First-principles data

Within r2SCAN+U, Fe9(OH)27·5H2O (P1, triclinic) (remark: the magnetic order is undecided) is found to have a largest atomic moment of 4.05 μB, a magnetisation of 0.09 T and a lead of parallel spins over the best other order of -111 meV per magnetic atom.
Ni3Pd5 (P4/mmm) was studied in r2SCAN meta-GGA, where its largest atomic moment equals 1.07 μB, its magnetisation equals 0.48 T, its size of the spin polarisation at Fermi level equals 76 % and its lead of parallel spins over the best other order equals 16 meV per magnetic atom.
Within HSE06 hybrid DFT, CrRh3O6 (R3, rhombohedral) (remark: the magnetic order is undecided) is found to have a largest atomic moment of 2.44 μB, a magnetisation of 0.34 T and a lead of parallel spins over the best other order of 1 meV per magnetic atom.
Within r2SCAN+rVV10, BiRuO5 (Cc, monoclinic) is found to have a largest atomic moment of 1.05 μB, a magnetisation of 0.00 T and a lead of parallel spins over the best other order of -194.5 meV per magnetic atom.